Computed values

| Crystal | Symmetry | Case | Method | Remark | Result |
|---|---|---|---|---|---|
| Pt(111) whose terrace holds 0.9 Cl atoms per nm² | - | etch step *Pt + *Cl → PtCl(g) (the Pt is an adatom, and takes Cl from the terrace), 1.07 nm² cell | RPBE//r2SCAN+rVV10 | not checked against measurements; its electronic state is in doubt; the open-shell product is less sure; the saddle may be that of another motion | overall activation energy with desorption included, taken as the largest climb from any state to a later one 2.94 eV |
| gas-phase dissociative ionization e⁻ + Se(vinyl)2 → Se(vinyl) + C2H3⁺ + 2 e⁻ | - | - | PBE0-D3(BJ)//ωB97X-D3(BJ) | not checked against measurements | minimum energy thermochemically required for the reaction at 0 K 11.69 eV |
| Ru(0001) (clean surface) | - | reaction HfCl4 → HfCl3* + Cl* at a full inhibitor layer of acetic acid (bound by AcOH → C2H3O2* + ½ H2; 7.6 per nm²), less one molecule per cell,, 1.57 nm² cell | optB88-vdW//r2SCAN+rVV10 | not checked against measurements; the inhibitors move aside, over an unknown barrier | ΔE‡ relative to the separated reactants -0.20 eV; activation energy from the adsorbed state 0.88 eV; shift of the transition-state energy by the inhibitor, inhibited less uninhibited surface, each at its best site 2.04 eV; E(adsorbed products) − E(separated reactants) -1.53 eV |
| InGaZnO<sub>4</sub> (amorphous, low density, 4.75 g/cm³) | - | Ga atom (bonded to 4 O; 3.70 Å from the defect) at interstitial H (charge -1; as a hydroxyl; nearest metals Zn at 2.5 Å, Zn at 2.5 Å, Zn at 3.2 Å, Ga at 3.6 Å and In at 3.6 Å) | LAK on r2SCAN geometries | such values missed their lab check; a learned potential made the glass; metals trap two of the electrons, and in HSE06 such forms are almost never as stable as charge +1 | ⁷¹Ga quadrupolar coupling constant C_Q -23.6 MHz |
| gaseous MoBr5⁻ | - | triplet, anion of: molybdenum pentabromide | r2SCAN-D4//ωB97X-D3(BJ) | the singlet is spin-contaminated, so the true gap is probably about twice this | triplet-to-singlet electronic energy change 0.38 eV |
| gas-phase reaction Fe(acnac)2 → Fe(acnac) + acnac | - | acnac: 4-methylamino-3-penten-2-onato | a collision-limit estimate on ωB97M-V//PBE0-D3(BJ) | not checked against measurements; a ground state's spin is unsure | log10 k<sub>∞</sub> (s⁻¹), upper bound, 200 °C -28.9; log10 k<sub>∞</sub> (s⁻¹), upper bound, 300 °C -20.3; log10 k<sub>∞</sub> (s⁻¹), upper bound, 400 °C -14.2 |
| cubic Al<sub>12</sub>Re | Im-3 | r2SCAN structure | HSE06 + Boltzmann transport with a constant relaxation time | the same calculation in r2SCAN missed its lab check on Hall coefficients for a constant mean free path | ordinary Hall coefficient R<sub>0</sub> in the weak-field limit at 295 K (negative for electron-like carriers) 9.00 ×10⁻¹⁰ m³/C |
| bare TiN(100) | - | HfCl4 adsorbed on a full inhibitor layer of aniline (bound by aniline → C6H6N* + ½ H2; 4.5 per nm²), 1.78 nm² cell, gas at 10 Pa | transition-state theory on rev-vdW-DF2//r2SCAN+rVV10 | not checked against measurements; with estimated vibrations | log10 of the equilibrium fractional coverage of the molecular (non-dissociated) precursor state at 250 °C, ignoring its reactions -11.1 |
| hexagonal lanthanum oxide | - | Mn substitutional on La, net spin 3 μB at charge +1 and 4 μB at charge 0, in a metastable form at charge +1 | DFT-r2SCAN | one charge is never the lowest (negative U); may be a broken-symmetry spin state; one vibration describes it poorly; such values missed their lab check | effective phonon frequency ħΩ for charge state +1 in the +1/0 configuration coordinate diagram 41 meV; Huang–Rhys factor on the q = 0 potential energy surface, starting from the q = +1 structure 98; effective phonon frequency ħΩ for charge state 0 in the +1/0 configuration coordinate diagram 15 meV; emission FWHM at 0 K for electron capture in charge state +1 0.48 eV |
| amorphous In-Ga-Zn-O (In:Ga:Zn = 5:1:6) | - | In atom (bonded to 6 O at 2.08 to 2.29 Å), defect-free, quenched sample 3 | DFT-r2SCAN | such values missed their lab check, which had only other elements; a learned potential made the glass; the sign means little, as η is near 1 | ¹¹⁵In nuclear quadrupole coupling constant (C_Q) 180 MHz; quadrupolar asymmetry 0.97 |
| interstitial Ir in amorphous Ti<sub>37</sub>Al<sub>27</sub>C<sub>36</sub> | - | relaxed from the largest voids, mean over sites | DFT-r2SCAN | a learned potential made the glass | magnetic moment of Ir at the saddle point of the lowest-barrier hop 0.0 Bohr magnetons; distance between Ir and the closest neighboring atom at the saddle point of the lowest-barrier jump 2.35 Å |
| hexagonal tantalum disilicide | P6<sub>2</sub>22 | migration of the Ru interstitial | DFT-r2SCAN | - | ruthenium Bader net charge in the minimum-energy state -2.52 e; Ru magnetic moment in the lowest-energy configuration 0.0 Bohr magnetons; ground-state relaxation volume 21.6 Å^3; shortest Ru–Si interatomic distance in the most stable configuration 2.19 Å; shortest Ru–Ta interatomic distance in the most stable configuration 2.73 Å |
| oxygen vacancy (V_O) in amorphous indium gallium zinc oxide with In:Ga:Zn = 4:1:1 | - | - | HSE06 (relaxed in HSE06) + transition-state theory with r2SCAN prefactors | a learned potential made the glass; not checked against measurements | inter-sample standard deviation of the diffusivity activation energy, charge state +2, between 100 and 400 °C 0.28 eV |
| Si-terminated hexagonal MoSi<sub>2</sub>(10-11) with adsorbed CO<sub>2</sub> | - | - | r2SCAN+rVV10//rev-vdW-DF2 | the same calculation in rev-vdW-DF2 missed its lab check | chemisorption or physisorption energy (negative if bound) -0.72 eV; E<sub>form</sub> (ref. H<sub>2</sub>O(g), CH<sub>4</sub>(g), H<sub>2</sub>(g)) 1.60 eV |
| amorphous Si3N4 with 4.3 NH2 and 4.3 NH per nm² | - | etch step (*N)2SiF2 + HCl(g) → (*N)SiClF2 + *NH (HCl breaking the Si-N back bond; once the site has reacted with 1 HF), at the Si that starts bonded to F at 1.59, F at 1.61, N at 1.73 and N at 1.75 Å, whose 1.73 Å bond breaks, 1.16 nm² cell | HSE06-D3(BJ)//r2SCAN+rVV10 | its edge-sharing tetrahedra may be unusually reactive; one patch of a glass that a learned potential made; one site of one small amorphous model; the surface is metastable, as it has a lower form | computed bandgap of the thin slab with surface states in the adsorbed-product configuration 4.71 eV |
| gas-phase reaction SiCl3(OMe) → SiHCl3 + HCHO | - | - | transition-state theory on CCSD(T)//PBE0-D3(BJ) | not checked against measurements | log10[k∞(200 °C)/s⁻¹] -25.8; log10[k∞(300 °C)/s⁻¹] -19.1; log10[k∞(400 °C)/s⁻¹] -14.3 |